MoNiSi (F-43m) by r2SCAN meta-GGA → calculated bandgap energy 0.00 eV
ordered In<sub>0.25</sub>Ga<sub>0.75</sub>Te (No. 97) by DFT (PBE) (remark: doubtful: the cell and its end members may not have kept one structure) → InTe–GaTe mixing energy (I4/mcm endmembers as reference) -15.61 meV/atom
ordered ZnS<sub>0.75</sub>Te<sub>0.25</sub>(11-20) (No. 156), 9.8 Å film by DFT (PBEsol) → mean nearest-neighbor separation 2.320 Å, distance between the top and bottom atomic planes of the slab 9.008 Å, minimum nearest-neighbour distance 2.236 Å
intermetallic MgIn<sub>3</sub>(111) (No. 221), 5.4 Å film by DFT (PBE) → mean nearest-neighbor separation 3.220 Å, distance between the top and bottom atomic planes of the slab 2.823 Å, minimum nearest-neighbour distance 3.220 Å